{"compound": "the reaction N2O* → NO* + N* on Mo(110) precovered with 8.9 Cl per nm²", "system": "1.12 nm² cell", "method": "harmonic transition-state theory on optB88-vdW//rev-vdW-DF2", "remark": "the same calculation in rev-vdW-DF2 missed its lab check on clean surfaces' barriers; the layer rearranges into a higher form than its reference, and a lower one may exist", "log10 of the backward rate constant in s⁻¹ (300 °C, per site at unit coverages)": -4.0, "log10 of the reaction probability per collision from the gas (300 °C, if the layer doesn't block it)": 0.0}
{"compound": "the reaction PtO(Cp)* → Pt(Cp)* + O* on Pt(111)", "method": "harmonic transition-state theory on rev-vdW-DF2", "remark": "this method missed its lab check on barriers", "log10 of the backward rate constant in s⁻¹ (300 °C, per site at unit coverages)": 6.4}
{"compound": "the reaction CH3OH* + F* → CH3O* + HF* on Ir(211) precovered with 12.8 F per nm²", "system": "1.09 nm² cell", "method": "harmonic transition-state theory on optB88-vdW//rev-vdW-DF2", "remark": "the same calculation in rev-vdW-DF2 missed its lab check on clean surfaces' barriers; the layer rearranges into a higher form than its reference, and a lower one may exist; an adsorbed state may be short-lived", "log10 of the backward rate constant in s⁻¹ (300 °C, per site at unit coverages)": 13.1}
{"compound": "reaction Si₃H₈* → SiH₃SiH₂* + SiH₃* on Si-terminated TaSi₂(10-12) precovered with 3.9 N(CH₃)₂ per nm²", "system": "simulation cell of 1.53 nm² in the surface plane", "method": "harmonic transition-state theory on rev-vdW-DF2", "remark": "this method missed its lab check on clean surfaces' barriers; the surface itself rearranges; an adsorbed state may be short-lived; the layer rearranges into a higher form than its reference, and a lower one may exist; only an estimate, as no saddle converged", "log10 of the backward rate constant in s⁻¹ (300 °C, per site at unit coverages)": -4.9}
{"compound": "reaction SiH₂Cl₂* → SiH₂Cl* + Cl* on Ni-terminated δ-Ni₂Si(100) (b < a < c) with 22.9 Ni per nm² preadsorbed", "system": "simulation cell of 1.05 nm² in the surface plane", "method": "harmonic transition-state theory on RPBE//rev-vdW-DF2", "remark": "the path may rise further; only an estimate, as no saddle converged; further bonds break past the saddle", "log10 of the backward rate constant in s⁻¹ (300 °C, per site at unit coverages)": -6.7, "log10 of the reaction probability per collision from the gas (300 °C)": -4.8}
{"compound": "the reaction NiCl2* + Al* → AlCl* + NiCl* on Ni(111)", "method": "harmonic transition-state theory on RPBE//rev-vdW-DF2", "remark": "the saddle is only one stage's, and another may be higher; DFT didn't follow the whole path", "log10 of the backward rate constant in s⁻¹ (300 °C, per site at unit coverages)": 4.9}
{"compound": "the reaction Si3H8* → SiH3SiH2* + SiH3* on Ru/Si-terminated CsCl-type RuSi(110) precovered with 14.4 Si per nm²", "system": "0.97 nm² cell", "method": "harmonic transition-state theory on r2SCAN+rVV10//rev-vdW-DF2", "remark": "the same calculation in rev-vdW-DF2 missed its lab check on clean surfaces' barriers; the surface itself rearranges", "log10 of the backward rate constant in s⁻¹ (300 °C, per site at unit coverages)": -2.0}
{"compound": "decomposition of SiI₂N(CH₃)₂* into SiIN(CH₃)₂* and I* over Si/Ti-terminated TiSi₂(131) in the C54 phase (lattice constants ordered a < b < c)", "method": "harmonic transition-state theory on RPBE//rev-vdW-DF2", "remark": "a bond is so stretched that an adsorbate may be little more than its pieces; no saddle was found on the path", "log10 of the backward rate constant in s⁻¹ (300 °C, per site at unit coverages)": 0.9}
{"compound": "NH₃* + F* → NH₂* + HF* on Al/Cu-terminated η2-CuAl(001) (b < c < a setting)", "method": "harmonic transition-state theory on rev-vdW-DF2", "remark": "this method missed its lab check on barriers", "log10 of the backward rate constant in s⁻¹ (300 °C, per site at unit coverages)": 9.2}
{"compound": "conversion of surface-bound H₂ to 2 H adatoms on the Rh(211) facet with an EtCp surface density of 2.2 per nm²", "system": "simulation cell of 1.78 nm² in the surface plane", "method": "harmonic transition-state theory on rev-vdW-DF2", "remark": "this method missed its lab check on clean surfaces' barriers; the layer rearranges into a higher form than its reference, and a lower one may exist; the search may have missed a lower arrangement of the layer", "log10 of the backward rate constant in s⁻¹ (300 °C, per site at unit coverages)": 5.5, "log10 of the reaction probability per collision from the gas (300 °C, if the layer doesn't block it)": -1.1}
{"compound": "reaction H₂* → 2 H* on Ru(10-15) precovered with 1.8 dmbd per nm²", "system": "1.69 nm² cell, dmbd: 2,3-dimethylbutadiene", "method": "harmonic transition-state theory on optB88-vdW//rev-vdW-DF2", "remark": "the same calculation in rev-vdW-DF2 missed its lab check on clean surfaces' barriers; no saddle was found on the path", "log10 of the backward rate constant in s⁻¹ (300 °C, per site at unit coverages)": 7.3, "log10 of the reaction probability per collision from the gas (300 °C, if the layer doesn't block it)": 0.0}
{"compound": "reaction H₂* → 2 H* on Al/Co-terminated CoAl(110) precovered with 7.7 CH₃ per nm²", "system": "simulation cell of 0.91 nm² in the surface plane", "method": "harmonic transition-state theory on RPBE//rev-vdW-DF2", "log10 of the backward rate constant in s⁻¹ (300 °C, per site at unit coverages)": -4.3, "log10 of the reaction probability per collision from the gas (300 °C, if the layer doesn't block it)": -14.7}
{"compound": "Hf(NH₃)Cl* → Hf(NH₃)* + Cl* on Hf/N-terminated HfN(100)", "method": "harmonic transition-state theory on r2SCAN+rVV10//rev-vdW-DF2", "remark": "the same calculation in rev-vdW-DF2 missed its lab check on barriers; a lower minimum than the products' lies just after the saddle", "log10 of the backward rate constant in s⁻¹ (300 °C, per site at unit coverages)": 10.8}
{"compound": "dissociation of adsorbed SiH₂I₂ into adsorbed SiH₂I and I on the Nb-covered, Si-terminated NbSi₂(10-12) surface (16.9 Nb nm⁻²)", "system": "simulation cell of 1.53 nm² in the surface plane", "method": "harmonic transition-state theory on optB88-vdW//rev-vdW-DF2", "remark": "the same calculation in rev-vdW-DF2 missed its lab check on clean surfaces' barriers; the surface itself rearranges; the layer rearranges into a lower form than its reference; an adsorbed state may be short-lived; the layer has a lower arrangement that the search missed; the layer is metastable; no saddle, as the path falls straight to the products; may be too fast, as any rise to the separated fragments isn't counted; a reactant or product has no intact minimum; further bonds break past the saddle", "log10 of the backward rate constant in s⁻¹ (300 °C, per site at unit coverages)": -16.9}
{"compound": "surface reaction Ir(CH₂CHCH)* ⟶ Ir* + CH₂CHCH* over mixed Al–Ir-terminated IrAl (110) bearing 5.9 Al(CH₃) per nm² of precoverage", "system": "simulation cell of 1.02 nm² in the surface plane", "method": "harmonic transition-state theory on optB88-vdW//rev-vdW-DF2", "remark": "the same calculation in rev-vdW-DF2 missed its lab check on clean surfaces' barriers; the saddle is mainly another motion than the bond's breaking", "log10 of the backward rate constant in s⁻¹ (300 °C, per site at unit coverages)": 3.3}
{"compound": "SiH₂Cl₂(ads) → SiH₂Cl(ads) + Cl(ads) on iPr-dad-precovered (0.6 nm⁻²) Co/Si-terminated CoSi(100)", "system": "1.56 nm² cell, iPr-dad: 1,4-diisopropyl-1,4-diazabutadiene", "method": "harmonic transition-state theory on RPBE//rev-vdW-DF2", "remark": "the barrier may be far too high, as the path may not begin at the reactant's lowest pose", "log10 of the backward rate constant in s⁻¹ (300 °C, per site at unit coverages)": 7.2, "log10 of the reaction probability per collision from the gas (300 °C, if the layer doesn't block it)": -2.9}
{"compound": "SiH₃Cl* dissociation to SiH₂Cl* and H* on the Ni/Si-terminated NiSi(111) surface at a preadsorbed Cl coverage of 6.9 nm⁻²", "system": "simulation cell of 1.16 nm² in the surface plane", "method": "harmonic transition-state theory on optB88-vdW//rev-vdW-DF2", "remark": "the same calculation in rev-vdW-DF2 missed its lab check on clean surfaces' barriers; the layer rearranges into a higher form than its reference, and a lower one may exist", "log10 of the backward rate constant in s⁻¹ (300 °C, per site at unit coverages)": 8.1}
{"compound": "reaction SiH₂Cl₂* → SiHCl₂* + H* on Si-terminated PtSi(011) (axes b < a < c) precovered with 5.1 F per nm²", "system": "simulation cell of 1.58 nm² in the surface plane", "method": "harmonic transition-state theory on RPBE//rev-vdW-DF2", "log10 of the backward rate constant in s⁻¹ (300 °C, per site at unit coverages)": 9.8}
{"compound": "SiF₂I₂* → SiFI₂* + F* on Si/Ti-terminated Ti₅Si₃(0001)", "method": "harmonic transition-state theory on rev-vdW-DF2", "remark": "this method missed its lab check on barriers; the program warned about an electronic state; the barrier may be too low, as DFT didn't follow the whole path; it probably has a faster way to split", "log10 of the backward rate constant in s⁻¹ (300 °C, per site at unit coverages)": -2.8, "log10 of the reaction probability per collision from the gas (300 °C)": 0.0}
{"compound": "the reaction Al(CH3CH(CH2)CH3)2(Cp)* → Al(CH3CH(CH2)CH3)2* + (Cp)* on Al-terminated Ni2Al3(10-11)", "method": "harmonic transition-state theory on RPBE//rev-vdW-DF2", "log10 of the backward rate constant in s⁻¹ (300 °C, per site at unit coverages)": 5.0, "log10 of the reaction probability per collision from the gas (300 °C)": -6.7}
{"compound": "reaction AlH(EtCp)* → Al(EtCp)* + H* on Al/Ru-terminated RuAl(110)", "method": "harmonic transition-state theory on rev-vdW-DF2", "remark": "this method missed its lab check on barriers; no saddle, as the path falls straight to the products", "log10 of the backward rate constant in s⁻¹ (300 °C, per site at unit coverages)": 12.3}
{"compound": "reaction AlH2(dmap)* → AlH(dmap)* + H* on Al/Cu-terminated θ-CuAl2(101)", "system": "dmap: 1-dimethylamino-2-propoxide", "method": "harmonic transition-state theory on r2SCAN+rVV10//rev-vdW-DF2", "remark": "the same calculation in rev-vdW-DF2 missed its lab check on barriers; the path may not begin at the reactant's pose", "log10 of the backward rate constant in s⁻¹ (300 °C, per site at unit coverages)": 6.7, "log10 of the reaction probability per collision from the gas (300 °C)": 0.0}
{"compound": "the reaction SiBr2CH3* → SiBrCH3* + Br* on Si-terminated hexagonal MoSi2(10-11)", "method": "harmonic transition-state theory on RPBE//rev-vdW-DF2", "remark": "the surface itself rearranges; no saddle, as the path falls straight to the products", "log10 of the backward rate constant in s⁻¹ (300 °C, per site at unit coverages)": 5.3}
{"compound": "reaction Ni(tmeda)(CH3)Cl* + H* → Ni(tmeda)Cl* + CH4* on Al-terminated NiAl(100)", "system": "tmeda: tetramethylethylenediamine", "method": "harmonic transition-state theory on RPBE//rev-vdW-DF2", "log10 of the backward rate constant in s⁻¹ (300 °C, per site at unit coverages)": -7.8}